Calculated properties

Compound, Space group, Case, Method, Work function [eV]
ScSnTe(101), "P4/nmm, #129", t_film = 11.1 Å, LDA, 4.89